orthorhombic PtTe5 (space group Cmmm, no. 65), 1.5 GPa | r²SCAN | calculated band gap 0.00 eV
rhombohedral In5N4P (space group R3m, no. 160), uniaxial strain ∥ [0001]: -1.5% | r²SCAN (remark: without LO-TO splitting) | highest zone-center phonon 575 cm⁻¹